Simulation summary

Within MVS, Pt3CaSi [#107] is found to have a density of states within about 0.4 eV of the Fermi level of 0.281 states/eV per atom.
Within r²SCAN, a neutral scandium-site vacancy in ZnScMg2 [#216] (32 atoms/cell) is found to have a density of states within about 0.4 eV of the Fermi level of 0.435 states/eV per atom.
Substitutional gold on the tantalum site in Cr2Ta [#227] (on 1 of 8 sublattice sites) was studied in HSE, where its density of states within about 0.4 eV of the Fermi level equals 0.536 states/eV per atom.
Substitutional lanthanum on the tantalum site in cubic Laves phase Co2Ta (on 1 of 8 sublattice sites) was studied in BLYP, where its density of states within about 0.4 eV of the Fermi level equals 1.454 states/eV per atom, its spin polarisation near the Fermi level equals -2.48 %, its net spin moment of the cell equals 0.914 μB and its largest spin moment on one atom equals 0.072 μB.
A neutral O interstitial in Sc2S [P4/nmm] (24-atom cell) was studied in TASK, where its density of states within about 0.4 eV of the Fermi level equals 0.644 states/eV per atom.
Within PBEsol+SOC, HfTiBr6 [P-31m] is found to have a density of states within about 0.4 eV of the Fermi level of 0.526 states/eV per atom and a largest orbital moment on one atom, in size of 0.022 μB.
Within rVV10, substitutional nickel on the niobium site in 1T-niobium diselenide (on 1 of 9 sublattice sites) is found to have a density of states within about 0.4 eV of the Fermi level of 0.568 states/eV per atom.
Within optPBE-vdW, Ti2NbCr3N6 [#156] is found to have a density of states within about 0.4 eV of the Fermi level of 0.482 states/eV per atom, a spin polarisation near the Fermi level of 19.99 % and a largest spin moment on one atom of 2.521 μB.
MoZr4HfN6 [#156] was studied in HSE, where its density of states within about 0.4 eV of the Fermi level equals 0.306 states/eV per atom.
Ru3Mn8Nb [#156] was studied in r2SCAN+rVV10, where its density of states within about 0.4 eV of the Fermi level equals 1.052 states/eV per atom.
Within r2SCAN+SOC, a neutral platinum-site vacancy in Pt2IrRuLa8 [#10] (24 atoms/cell) is found to have a density of states within about 0.4 eV of the Fermi level of 1.060 states/eV per atom.
Substitutional scandium on the cobalt site in cubic Laves phase Co2Ti (on 1 of 16 sublattice sites) was studied in HSE, where its density of states within about 0.4 eV of the Fermi level equals 0.869 states/eV per atom.
Within GGA-PBEsol, AlWO4 [#47] is found to have a density of states within about 0.4 eV of the Fermi level of 0.203 states/eV per atom.
Within rev-vdW-DF2, substitutional sulfur on the chlorine site (site 1 of 3) in ordered ZrBr0.5Cl2.5 [#38] (on 1 of 20 sublattice sites) is found to have a density of states within about 0.4 eV of the Fermi level of 0.309 states/eV per atom.
Within vdW-DF-C09, nickel aluminate (NiAl2O4) [#141] is found to have a density of states within about 0.4 eV of the Fermi level of 0.436 states/eV per atom, a spin polarisation near the Fermi level of -99.91 % and a largest spin moment on one atom of 1.597 μB.
A neutral Ge vacancy (site 1 of 2) in Ge2Si3C3 [Pm] (32-atom cell) was studied in GGA-PBEsol, where its density of states within about 0.4 eV of the Fermi level equals 0.148 states/eV per atom.